First-principles data

According to DFT (PBEsol), In2AlAs3 (space group C2) has a bulk modulus of 61 GPa.
According to DFT (r2SCAN), the (010) surface of TiNb2Mo3 (space group Cmm2) (6.8 Å film) has a theoretical band gap of 0.00 eV.
At the DFT (PBEsol) level, Ge substituting for Sn in PtAu2Sn3 (space group R-3c) (1 in 12) shows a density of states within about 0.4 eV of the Fermi level of 0.377 states/eV per atom.
According to r2SCAN+D3(BJ), trigonal W2V2S7Se (space group P3m1) has a lattice constant a of 3.184 Å and a lattice constant c of 24.61 Å.
At the r2SCAN+rVV10 level, a Mn-for-Nb substitution in monoclinic Ba2LaNbO6 (space group C2/m) (on 1 of 4 sublattice sites) shows a net spin moment of the cell of 2 μB and a largest spin moment on one atom of 2.205 μB.
At the optPBE-vdW level, a Bi-for-W substitution in tetragonal NbWMo6 (space group P4/mmm) (on 1 of 4 sublattice sites) shows a density of states within about 0.4 eV of the Fermi level of 0.570 states/eV per atom.
At the hybrid DFT (HSE06) level, a neutral missing Zr atom in trigonal Zr2C (dizirconium carbide) (space group P-3m1) (27-atom supercell, C-rich conditions) (remark: doubtful: it includes the strain energy of another functional's geometry) shows a defect formation energy of 3.86 eV.
At the hybrid DFT (HSE06) level, a neutral S antisite on the Se site in monoclinic Cu2CdSnS3Se (space group Cm) (32 atoms/cell) (remark: doubtful) shows a theoretical widest gap near the Fermi level of 1.011 eV.
According to r2SCAN+rVV10, a Ti-for-Se substitution (site 2 of 2) in β-selenium(IV) oxide (on 1 of 8 sublattice sites) has a substitution energy of -6.03 eV.
According to hybrid DFT (HSE06), the monoclinic Ta4WC5 (100) surface (space group C2/m) (18.0 Å thick film) (remark: doubtful: it includes the strain energy of another functional's geometry) has a surface energy of 3.35 J/m².
According to HISS+SOC, a sheet of Na2H6PtO6 (space group P-3) (1 layer) has a theoretical smallest direct gap of 5.734 eV.
According to DFT (PBEsol), cubic Fe4Ir4Mn4Al3Ga (space group P-43m) has an energy of formation of -0.25 eV per atom.